Simulation summary

Formula & Symmetry & System & Functional & Remark & RPBE adsorption energy difference E_ads(N) − E_ads(O) [eV] \\
\hline
Mo3Ir & Pm-3n & slab: large & RPBE & −0.25 eV on another face & -0.02 \\